Computed values

Compound & Symmetry & Method & ΔE relative to the P4/nmm configuration [meV atom⁻¹] \\
\hline
tetragonal ordered CaTe0.5Se0.5 & P4/mmm & PBEsol & 1.922 \\
orthorhombic intermetallic PdAu & Imm2 & EAM (force field) & -14.63 \\
Ag2IBr & Imma & PBE+D3 & -3.282 \\
Nb2CN & Imm2 & PET-OMAD-S (machine-learned potential) & -2.724 \\